[PBE] MgHgZn3S5 [No. 8]: unit-cell parameter a = 6.845 Å, length of lattice vector b = 3.952 Å, cell length c = 16.44 Å